Task: estimate the r²SCAN result for Bi<sub>2</sub>Ni<sub>7</sub>MnAs<sub>2</sub> (space group I4/mmm, tetragonal).
Answer: Mn 3d orbital occupancy per atom 5.6, centroid of the occupied Mn 3d PDOS (E<sub>F</sub> = 0) -2.70 eV, Ni 3d orbital occupancy per atom 8.9, centroid of the occupied Ni 3d PDOS (E<sub>F</sub> = 0) -1.97 eV, Bi 6s orbital occupancy per atom 1.8 and centroid of the occupied Bi 6s PDOS (E<sub>F</sub> = 0) -11.19 eV

Task: estimate the r²SCAN result for GaRhNiNb (space group I-4m2, tetragonal).
Answer: calculated E<sub>gap</sub> 0.00 eV

Q: What does r²SCAN give for Ni<sub>3</sub>CoLa<sub>4</sub> (space group Pmm2, orthorhombic)?
A: The La 5d orbital occupancy per atom is 2.4, the centroid of the occupied La 5d PDOS (E<sub>F</sub> = 0) is -1.93 eV, the La 4f orbital occupancy per atom is 0.2, the centroid of the occupied La 4f PDOS (E<sub>F</sub> = 0) is -1.46 eV, the Co 3d orbital occupancy per atom is 7.9 and the centroid of the occupied Co 3d PDOS (E<sub>F</sub> = 0) is -1.67 eV.

Task: estimate the r²SCAN result for Cu<sub>3</sub>TeO<sub>3</sub>Cl<sub>3</sub> (space group P-1, triclinic).
Answer: elastic constant C<sub>24</sub> 0.7 GPa, elastic constant C<sub>25</sub> 1.5 GPa, elastic constant C<sub>26</sub> 17.7 GPa, elastic constant C<sub>34</sub> 6.9 GPa, elastic constant C<sub>35</sub> 0.1 GPa and elastic constant C<sub>36</sub> 4.8 GPa

Task: estimate the r²SCAN result for Sn<sub>5</sub>Rh<sub>6</sub>Ca<sub>3</sub> (space group Pmmn, orthorhombic).
Answer: ρλ along the worst axis 85.2 ×10⁻¹⁶ Ω m²

Q: What does r²SCAN give for Sn<sub>2</sub>Lu (space group Cmcm, orthorhombic)?
A: The average QTAIM charge of Lu is 1.48 e and the average QTAIM charge of Sn is -0.74 e.

Q: What does r²SCAN give for Ga<sub>4</sub>In<sub>2</sub>Ca<sub>3</sub> (space group P3m1, trigonal)?
A: The formation energy per atom is -0.56 eV/atom.

Task: estimate the r2SCAN+rVV10 result for ThPb<sub>3</sub>Li<sub>2</sub>Te<sub>6</sub> (space group C2/m, monoclinic).
Answer: Pb 6s orbital occupancy per atom 2.0, occupied Pb 6s band center relative to the valence band maximum -7.56 eV, Pb 6p orbital occupancy per atom 1.7, Th 6d orbital occupancy per atom 2.4, Th 5f orbital occupancy per atom 0.6 and occupied Th 5f band center relative to the valence band maximum -1.36 eV